Calculated properties

Within HSE06+D3, C4H3N3 [Pc] (+4.5% uniaxial strain along [001], other dimensions held) (remark: doubtful) is found to have a CBM effective mass of 3.45 mₑ.